DFT results

| crystal | system | theory | Hirshfeld charge on B [e] | minimum Hirshfeld atomic charge q(Br) [e] | maximum Hirshfeld atomic charge q_max(Br) [e] | integrated spin density on the B atom (Hirshfeld partitioning) | lowest Hirshfeld spin population (Nα − Nβ) on one Br atom | highest Hirshfeld atomic spin density on any Br atom |
|---|---|---|---|---|---|---|---|---|
| gaseous BBr3(NHMe2)⁻ | doublet, in loosely held pieces, anion of: tribromo(dimethylamine)boron | ωB97X-D3(BJ) | -0.06 | -0.69 | -0.20 | 0.65 | 0.00 | 0.11 |